Calculated properties

Within r²SCAN+rVV10, In<sub>0.64</sub>Hf<sub>0.19</sub>Si<sub>0.17</sub>O<sub>1.68</sub> glass (remark: a learned potential made the glass) is found to have an electronic dielectric constant of 3.91 and a static dielectric constant of 16.4. Within HSE06 hybrid DFT, the oxygen self-interstitial (O<sub>i</sub>) in Si<sub>0.4</sub>N<sub>0.4</sub>O<sub>0.2</sub> glass (mean value for the sites sampled) (remark: this method failed its lab check in oxides; a learned potential made the glass; the carrier often lies away from the defect) is found to have a transition level above valence band (+1/0) of 0.66 eV and a transition level below conduction band (+1/0) of 4.03 eV. Si<sub>0.11</sub>C<sub>0.89</sub> glass (3.115 g/cm3) was studied in r²SCAN+rVV10 (remark: a learned potential made the glass), where its Cahill-Pohl minimum thermal conductivity at 300 K equals 1.9 W/(m K), its Cahill-Pohl minimum thermal conductivity at high temperature equals 4.6 W/(m K), its longitudinal speed of sound equals 13.8 km/s and its transverse speed of sound equals 8.58 km/s. Within r²SCAN+rVV10, Si<sub>0.87</sub>B<sub>0.13</sub>O<sub>x</sub>N<sub>y</sub> glass (N/(N+O) = 0.57) (remark: a learned potential made the glass) is found to have a harmonic heat capacity (100 K) of 0.193 J/(g K), a harmonic heat capacity (150 K) of 0.346 J/(g K), a harmonic heat capacity (200 K) of 0.486 J/(g K), a harmonic heat capacity (250 K) of 0.609 J/(g K), a harmonic heat capacity (300 K) of 0.715 J/(g K) and a harmonic heat capacity (400 K) of 0.877 J/(g K).